We ran r²SCAN+rVV10 on BaPbMgTe3 (P2_1/m) and found that its calculated band gap is 2.14 eV.

We ran r²SCAN on NiAl5 (P4/mmm) and found that its calculated band gap is 0.00 eV.

We ran r²SCAN+rVV10 on Pr2(C2O4)3·6H2O (P2_1/c) (remark: 4f levels left out) and found that its calculated band gap is 3.92 eV.

We ran r²SCAN on rhombohedral K2LiAlF6 (R-3m) and found that its calculated band gap is 8.60 eV.

When Pt8Al2Sb (C2/m) is calculated with r²SCAN, the calculated band gap is 0.00 eV.

When BaAg2SiO4 (I222) is calculated with HSE06, the calculated band gap is 2.04 eV.

We ran HSE06 on Bi4TaO8Cl (P4/mmm) and found that its calculated band gap is 2.52 eV.

We ran HSE06 on NiMn2O6 (P-31m) and found that its calculated band gap is 2.68 eV.

We ran r²SCAN+U on NiNbO4 (C2/m) and found that its calculated band gap is 0.00 eV.

When ordered Hg0.5Zn0.5Se (Cm) is calculated with HSE06, the calculated band gap is 0.90 eV.

When Rb2TcI4Br2 (I4/mmm) is calculated with HSE06, the calculated band gap is 1.86 eV.

When CePd2Ge (Pnma) is calculated with HSE06, the calculated band gap is 0.00 eV.

When CuInUTe3 (Cmcm) is calculated with r²SCAN+rVV10, the calculated band gap is 0.00 eV.

When LaMg2Al9 (R-3m) is calculated with r²SCAN, the calculated band gap is 0.00 eV.

When MnTiTe4 (P-3m1) is calculated with HSE06, the calculated band gap is 0.00 eV.

When AcCoPH (P4/nmm) is calculated with HSE06, the calculated band gap is 0.00 eV.